First-principles data

At the HSE06 on r2SCAN geometries level, an O atom (bonded to 1 In, 1 Ga and 2 Zn; 2.54 Å from the defect) at interstitial H (charge +1; as a hydroxyl; nearest metals Ga at 2.4 Å, In at 2.6 Å, In at 2.7 Å, Zn at 2.8 Å and In at 3.0 Å) in amorphous multicomponent oxide with In, Ga and Zn cations in a mole ratio of 3:1:1 (remark: such values missed their lab check; a learned potential made the glass) shows a ¹⁷O quadrupole coupling constant (C_Q) of -1.80 MHz.
At the HSE06 on r2SCAN geometries level, an O atom (bonded to 3 Ga at 1.83 to 1.95 Å) (the 2nd highest in coupling of 3 such) in a-InGaO (In:Ga = 1:5) (melt-quench model no. 7, without defects) (remark: such values missed their lab check; a learned potential made the glass) shows a ¹⁷O quadrupole coupling constant (C_Q) of 5.84 MHz.
According to r²SCAN, an O atom (bonded to 1 Ga and 3 Zn; 2.43 Å from the defect) at an O vacancy holding one H (charge -1; as H on metal; the missing O was bonded to 1 Ga and 3 Zn; nearest metals Ga at 1.6 Å, Zn at 1.7 Å, Zn at 2.1 Å, Zn at 2.2 Å and Zn at 3.0 Å) in a-GaZnO (Ga:Zn = 1:5) (remark: such values missed their lab check; a learned potential made the glass; it may ionize in a larger cell; metals trap two of the electrons, and in HSE06 such forms are almost never as stable as charge +1) has a ¹⁷O quadrupole coupling constant (C_Q) of -3.27 MHz and a quadrupolar asymmetry of 0.78.
At the HSE06 on r2SCAN geometries level, an O atom (bonded to 1 In and 2 Ga; 3.03 Å from the defect) at an O vacancy with one H 3.5 Å away (charge -1; as H on metal; the missing O was bonded to 3 In and 1 Ga; the metals nearest to the vacant site are In at 1.6 Å, In at 1.8 Å, In at 2.2 Å, Zn at 3.5 Å and Ga at 3.6 Å) in amorphous InGaZnO4 (remark: such values missed their lab check; a learned potential made the glass; metals trap two of the electrons, and in HSE06 such forms are almost never as stable as charge +1) shows a ¹⁷O quadrupole coupling constant (C_Q) of 6.29 MHz.
According to r²SCAN, an O atom (bonded to 2 In and 2 Zn at 1.92 to 2.24 Å) in a-InZnO (In:Zn = 1:1) (melt-quench model no. 5, without defects) (remark: such values missed their lab check; a learned potential made the glass) has a ¹⁷O quadrupole coupling constant (C_Q) of -1.18 MHz and a quadrupolar asymmetry of 0.80.
According to r²SCAN, an O atom (bonded to 2 Ga and 1 Zn; 3.46 Å from the defect) at interstitial H (charge -1; as H on metal; nearest metals Ga at 1.6 Å, Ga at 1.7 Å, Ga at 2.8 Å, Ga at 3.0 Å and Ga at 3.1 Å) in a-GaZnO (Ga:Zn = 5:1) (remark: such values missed their lab check; a learned potential made the glass; usually not the lowest form at this charge) has a ¹⁷O quadrupole coupling constant (C_Q) of 5.83 MHz and a quadrupolar asymmetry of 0.34.
According to LAK on r2SCAN geometries, an O atom (bonded to 2 Ga and 1 Zn; 1.87 Å from the defect) at interstitial H (charge +1; as a hydroxyl; nearest metals Zn at 2.3 Å, Zn at 2.4 Å, Ga at 2.6 Å, Zn at 2.7 Å and Zn at 3.1 Å) in a-GaZnO (Ga:Zn = 1:2) (remark: such values missed their lab check; a learned potential made the glass; includes a lasting rearrangement of the glass) has a ¹⁷O quadrupole coupling constant (C_Q) of 4.28 MHz.
According to r²SCAN, an O atom (bonded to 4 In at 2.07 to 2.23 Å) in non-crystalline In2O3 (melt-quench model no. 6, without defects) (remark: such values missed their lab check; a learned potential made the glass) has a ¹⁷O quadrupole coupling constant (C_Q) of -3.17 MHz and a quadrupolar asymmetry of 0.36.